{"compound": "interstitial O2 molecule in 2:3:1 amorphous In-Ga-Zn oxide (ratio In:Ga:Zn)", "system": "charge -1, as a superoxide ion, with O bonded to In at 2.22 Å, and O bonded to In at 2.48 Å", "method": "r2SCAN", "remark": "a learned potential made the glass", "r(O–O) [Å]": 1.317, "harmonic frequency of the defect's highest localized mode with the host clamped [cm⁻¹]": 1192, "Bader charge averaged over those O atoms [e]": -0.39}
{"compound": "an interstitial O2 molecule in amorphous In-Ga-Zn oxide (In:Ga:Zn = 1:3:6)", "system": "charge -2, as a peroxide ion, with O bonded to Zn at 2.15 Å, Zn at 2.15 Å, In at 2.31 Å, and O bonded to Zn at 1.99 Å", "method": "r2SCAN", "remark": "a learned potential made the glass", "r(O–O) [Å]": 1.493, "harmonic frequency of the defect's highest localized mode with the host clamped [cm⁻¹]": 828, "Bader charge averaged over those O atoms [e]": -0.71}
{"compound": "interstitially incorporated O2 molecule in underdense amorphous InGaZnO4 (density 4.75 g cm⁻³)", "system": "charge -2, as a peroxide ion, with O bonded to In at 2.25 Å, In at 2.27 Å, and O bonded to Zn at 2.01 Å, In at 2.15 Å", "method": "r2SCAN", "remark": "a learned potential made the glass; in a larger cell the conduction band may take its electrons", "r(O–O) [Å]": 1.479, "harmonic frequency of the defect's highest localized mode with the host clamped [cm⁻¹]": 871, "Bader charge averaged over those O atoms [e]": -0.69}
{"compound": "molecular O2 interstitial defect in amorphous InZnO (In/Zn = 5/1)", "system": "charge 0, O2 molecule with spin multiplicity 3, neither oxygen atom bound to a metal", "method": "r2SCAN", "remark": "a learned potential made the glass", "r(O–O) [Å]": 1.211, "harmonic frequency of the defect's highest localized mode with the host clamped [cm⁻¹]": 1522, "Bader charge averaged over those O atoms [e]": -0.08}
{"compound": "interstitial oxygen in amorphous indium zinc oxide (In:Zn = 1:3)", "system": "charge 0, as a peroxide ion, with O bonded to Zn at 2.00 Å, Zn at 2.08 Å, Zn at 2.22 Å, and O bonded to Zn at 2.04 Å, In at 2.13 Å, Zn at 2.13 Å", "method": "r2SCAN", "remark": "a learned potential made the glass", "r(O–O) [Å]": 1.513, "harmonic frequency of the defect's highest localized mode with the host clamped [cm⁻¹]": 808, "Bader charge averaged over those O atoms [e]": -0.72}
{"compound": "self-trapped holes (a peroxide at charge +2) in amorphous In-Ga-Zn oxide (In:Ga:Zn = 5:1:3)", "system": "charge +2, as a peroxide ion, with O bonded to In at 2.13 Å, In at 2.24 Å, and O bonded to In at 2.19 Å, In at 2.27 Å, In at 2.64 Å", "method": "r2SCAN", "remark": "a learned potential made the glass; the holes would rather be in the valence band", "r(O–O) [Å]": 1.489, "harmonic frequency of the defect's highest localized mode with the host clamped [cm⁻¹]": 860, "Bader charge averaged over those O atoms [e]": -0.70}
{"compound": "interstitial O2 molecule in 2:1:3 amorphous In-Ga-Zn oxide (ratio In:Ga:Zn)", "system": "charge -1, as a superoxide ion, with O bonded to Zn at 2.07 Å, Zn at 2.15 Å, and O bonded to Zn at 2.14 Å, Zn at 2.37 Å", "method": "r2SCAN", "remark": "a learned potential made the glass", "r(O–O) [Å]": 1.330, "harmonic frequency of the defect's highest localized mode with the host clamped [cm⁻¹]": 1153, "Bader charge averaged over those O atoms [e]": -0.42}
{"compound": "interstitial oxygen in amorphous indium gallium oxide (In:Ga = 3:1)", "system": "charge 0, as a peroxide ion, with O bonded to Ga at 1.95 Å, In at 2.22 Å, and O bonded to Ga at 1.93 Å, In at 2.33 Å", "method": "r2SCAN", "remark": "a learned potential made the glass", "r(O–O) [Å]": 1.490, "harmonic frequency of the defect's highest localized mode with the host clamped [cm⁻¹]": 887, "Bader charge averaged over those O atoms [e]": -0.71}